GaCuPd4 (Cmmm, no. 65) by r2SCAN => g(EF) 0.33 per eV per atom